Computed values

Within scalar-relativistic r²SCAN, a pair of neutral Sc and Mn atoms in vacuum (lowest electronic state found, the interaction energy over the bare nuclei's repulsion) (remark: not checked against measurements) is found to have a screening function at r = 1.1 Å of 0.00473, a screening function at r = 1.2 Å of 0.00295, a screening function at r = 1.3 Å of 0.00174, a screening function at r = 1.4 Å of 0.000904, a screening function at r = 1.5 Å of 0.000407 and a screening function at r = 1.6 Å of 0.000148.
the gas-phase dissociative ionization e⁻ + SiH3(SMe) → SiH3⁺ + SMe + 2 e⁻ was studied in r²SCAN-D4//ωB97X-D3(BJ) (remark: not checked against measurements), where its thermochemical onset at 0 K equals 11.72 eV.
Within ωB97M(2)//PBE0-D3(BJ), the gas-phase reaction Al(tBu)3 + NH3 → Al(tBu)2(NH2) + isobutane (remark: not checked against measurements) is found to have a reaction enthalpy change, ΔH_rxn (298 K) of -130.8 kJ/mol.
Within transition-state theory on optB88-vdW//r²SCAN+rVV10, the reaction MoO2Cl2 → MoOCl2* + O* at a full inhibitor layer of aniline (bound by aniline → C6H6N* + H*; 4.5 per nm²) on clean TiSi₂(001) with the C54 structure (1.57 nm² cell, gas at 10 Pa) (remark: not checked against measurements; from a constrained structure, not a true saddle; the product can fall back, so it assumes a further step that takes 1 s; the slab has a lower form; the top may be a constrained point on the way into the layer; with estimated vibrations) is found to have a log10 of the net rate per site in s⁻¹ at 250 °C, ignoring competing reactions of -10.2, a log10 of the net rate per site in s⁻¹ at 400 °C, ignoring competing reactions of -8.5 and a log10 of the net rate per site in s⁻¹ at 550 °C, ignoring competing reactions of -9.4.
Within PBE0-D3(BJ)/SMD//B3LYP-D4 with no outer waters, the aqueous conversion of [VF(H2O)5]²⁺ (octahedral, triplet) to [VF(H2O)6]²⁺ (capped trigonal prismatic, triplet) (balanced by liquid water) (remark: not checked against measurements) is found to have a standard free energy change ΔG° at 25 °C of 39.9 kJ/mol.
A C atom (bonded to 3 H and C; one of 3 alike) of gaseous triethylgallium (GaEt3) (isolated molecule) was studied in HSE06 ΔSCF on r²SCAN+rVV10 geometries (remark: its lab check passed, but lacked some of these elements), where its C 1s binding energy (referenced to the vacuum level, calibrated to one measured line) equals 290.33 eV and its C 1s binding energy shift relative to C bonded to 4 H in gas-phase CH₄ equals -0.51 eV.
Within r2SCAN, S substituting for Si at the coincidence interface of Si-terminated NiSi2(111) with Ti-terminated TiN(111) (substituting on the most open Si site, one solute atom per 0.88 nm², matched at 7:12 surface cells, rotated by 10.9°, TiN strained by -2.8% and -2.8%) (remark: not checked against measurements; an idealized interface, with no sites tried inside the TiN) is found to have a bulk-to-segregation-site energy difference for the solute, substitutional in bulk NiSi₂ as reference (negative = exothermic segregation) of -1.43 eV.
B_{C}–Hᵢ in 4H-SiC (4H polytype, charge -1, spin 1/2, on the quasi-cubic site of C, about Cs symmetry, nucleus: C with 4 Si at 1.87 to 1.88 Å, 3.45 Å from the atom with the most spin) was studied in HSE06 (remark: this charge is never the stable one), where its ¹³C hyperfine A-tensor eigenvalue closest to zero equals 43.0 MHz, its ¹³C hyperfine principal value A2 (intermediate in magnitude) equals 43.1 MHz, its ¹³C hyperfine tensor eigenvalue with the largest absolute value equals 48.2 MHz and its core polarisation term of the ¹³C isotropic HFCC equals -0.89 MHz.
CCHCHC on Rh(111) with 4.0 preadsorbed N atoms per nm² (1.01 nm² cell) was studied in rev-vdW-DF2, where its d_min(C–Rh), adsorbate C to surface Rh equals 1.97 Å, its d_max(C-C) within the adsorbate equals 1.44 Å and its C-H bond length of the adsorbed species equals 1.09 Å.
Interstitial Cr in Si2ON2 [Cmc21] was studied in r2SCAN, where its nearest-neighbour Cr–O distance, charge state +2 equals 2.10 Å and its nearest-neighbour Cr–N distance, charge state -2 equals 2.01 Å.
An O atom (in Cl2HOZr; bonded to H and Zr, and to In of the surface) of the adsorbed product of the step O-ZrCl3* + H2O → O-ZrCl2(OH)* + HCl (earlier: ZrCl4 binds at O-H and loses Cl as HCl) on OH-terminated amorphous InGaZnO₄ (6.9 OH nm⁻²) (coverage 0.86 per nm²) was studied in HSE06 ΔSCF on r²SCAN+rVV10 geometries (remark: its lab check passed, but had no case like this; one small patch, and a learned potential made the glass; the surface is metastable, as it has a lower form; the product may have lower forms), where its O 1s binding energy (referenced to the vacuum level of the adsorbate-free surface, calibrated to one measured line) equals 536.22 eV and its O 1s core-level shift with respect to the substrate line equals 1.68 eV.
polar orthorhombic (Pca21) Hf0.5Zr0.5O2 with Al on 6.25% of the cation sites, compensating vacancies on 1.56% of the O sites and uncompensated vacancies on 1.56% of the O sites (stress-free, one quasi-random Hf15Zr15Al2O62 cell, uniform polarization reversal through the tetragonal structure) was studied in LDA (remark: the same calculation in r2SCAN+rVV10 missed its lab check; the tetragonal structure is distorted; real films switch at far lower fields), where its intrinsic Ec from the steepest slope of the path (forward) equals 9.7 MV/cm and its intrinsic Ec from the steepest slope of the path (backward) equals 4.9 MV/cm.
the gas-phase reaction Ga(OiPr) → GaH + Me2CO was studied in ωB97M-V//PBE0-D3(BJ) (remark: not checked against measurements), where its reaction enthalpy change, ΔH_rxn (298 K) equals 175.8 kJ/mol, its Gibbs energy change on reaction at 298 K and 1 bar equals 133 kJ/mol, its Gibbs energy change on reaction at 500 K and 1 bar equals 103 kJ/mol and its Gibbs energy change on reaction at 700 K and 1 bar equals 73 kJ/mol.
the F-loss channel forming CFBrCF⁻ in DEA to gaseous C₂F₃Br (parent molecule: bromotrifluoroethylene) was studied in r²SCAN-D4//ωB97X-D3(BJ) (remark: not checked against measurements), where its thermochemical onset at 0 K equals 2.85 eV.
C on Si's site next to N on O's site in alpha-quartz SiO2 [P3221] (charge 0, C1 symmetry, local vibrational mode: the highest of 4, in a phonon gap) was studied in RPBE at r²SCAN's lattice (remark: its lab check passed, but had no case like this), where its harmonic vibrational frequency equals 934 cm^-1.
a near-interfacial (V_O + N) defect in the a-Al₂O₃/bixbyite In₂O₃(001) heterostructure (7.3 Å into the bixbyite In2O3 from interface 1) was studied in r2SCAN (remark: one site in one model; not checked against measurements), where its E_bind of N (isolated-atom reference, positive = stable against loss of the atom), same charge +2 with and without the atom equals 1.63 eV, its E_bind of N (isolated-atom reference, positive = stable against loss of the atom), same charge +1 with and without the atom equals 2.59 eV, its E_bind of N (isolated-atom reference, positive = stable against loss of the atom), same charge 0 with and without the atom equals 4.01 eV, its binding energy relative to an isolated N atom with the Fermi level at midgap of bixbyite In₂O₃ (positive = bound) equals 1.84 eV and its nitrogen binding energy referenced to the isolated atom in the n-type limit (Fermi energy at the CBM of bixbyite In₂O₃, positive if favorable) equals 3.88 eV.
C_{Si}–Cᵢ in Si (charge 0, spin 1, about D2d symmetry, nucleus: Si with 4 Si at 2.35 to 2.36 Å, 7.22 Å from the atom with the most spin, mean of 8 alike) was studied in r²SCAN on HSE06 geometries (remark: the isotropic part lacks core polarization), where its isotropic hyperfine interaction with the ²⁹Si nucleus equals -3.71 MHz and its b(²⁹Si) (A∥ = a + 2b) equals -0.35 MHz.
Within r²SCAN ΔSCF on r²SCAN+rVV10 geometries, a C atom (in C14H17Ru; bonded to 3 C and Ru; one of 2 alike) of the adsorbed product of the step Ru(EtCp)2 → C14H17Ru* + H* (Ru(EtCp)2 dissociates at a C-H bond of an ethyl's CH3) on p(2×2)-O/Ir(111) (0.25 ML, fcc hollow) (coverage 0.98 per nm²) (remark: not checked against measurements; the product may have lower forms) is found to have a core-level C 1s binding-energy shift (relative to C bonded to 3 C and Ru in gaseous Ru(EtCp)2, after adding the adsorbate-free surface's work function) of -0.26 eV, an initial-state part of the C 1s shift (relative to C bonded to 3 C and Ru in gaseous Ru(EtCp)2, after adding the adsorbate-free surface's work function) of 1.26 eV and a final-state (screening) part of the C 1s shift (relative to C bonded to 3 C and Ru in gaseous Ru(EtCp)2, after adding the adsorbate-free surface's work function) of -1.52 eV.
wurtzite GaN with 8.33% In on the cation sublattice ((0001) film at +1% biaxial strain, one quasi-random Ga44In4N48 cell) was studied in PBEsol (remark: the same calculation in HSE06 missed its lab check), where its computed bandgap (counting any defect levels) equals 1.53 eV.
Within optB88-vdW//rev-vdW-DF2, TiHNF adsorbed on N/Ti-terminated TiN(100) (remark: the same calculation in rev-vdW-DF2 missed its lab check) is found to have an E_f (vs. Ti(s), HF(g), NH₃(g), H₂(g)) of -2.89 eV.
Within HISS + transition-state theory with r²SCAN prefactors, oxygen vacancy in amorphous In–Ga–Zn–O (In:Ga:Zn = 1:3:2) (168-atom sample no. 3) (remark: a learned potential made the glass; not checked against measurements) is found to have a defect diffusivity at 100 °C in charge state +2, as log10(D in cm²/s) of -19.6, a defect diffusivity at 200 °C in charge state +2, as log10(D in cm²/s) of -15.7, a defect diffusivity at 300 °C in charge state +2, as log10(D in cm²/s) of -13.2 and a defect diffusivity at 400 °C in charge state +2, as log10(D in cm²/s) of -11.5.
NH₃ adsorbed on GaAs(110) with one OH on each top Ga and one H on each top As (coverage 0.74 per nm², reacted: NH4 (with H from the surface, unbound)) was studied in rev-vdW-DF2//r²SCAN+rVV10 (remark: not checked against measurements; the surface is metastable, as it has a lower form; other products may be lower), where its adsorption energy of the reacted state relative to the gas-phase molecule (negative if exothermic) equals -1.30 eV.
Within transition-state theory on r²SCAN+rVV10, tetrakis(tert-butoxo)hafnium adsorbed on a full inhibitor layer of aniline (bound by aniline + OH* → C6H6N* + H2O; 4.2 per nm²) on amorphous HfO₂ surface with an OH density of 6.7 nm⁻² (1.19 nm² cell, gas at 10 Pa) (remark: not checked against measurements; crowded by its periodic images; one patch of a glass that a learned potential made; with estimated vibrations) is found to have a log10 of the equilibrium fractional coverage by the intact molecule at 250 °C, ignoring reactions of -8.0.
Within rev-vdW-DF2, the elementary step CH₂C(C)CH* + O* → CHC(C)CH* + OH* on Mo(111) is found to have a r(C···H) of the scissile bond in the transition structure of 1.41 Å, a transition-state H–O distance for the bond being formed of 1.29 Å, a magnitude of the imaginary frequency at the transition state in the rigid-slab approximation of 1583 cm^-1, a net charge on the adsorbate at the saddle point (Bader partitioning) of -2.77 e and a change in forward activation energy on including zero-point energy of -0.15 eV.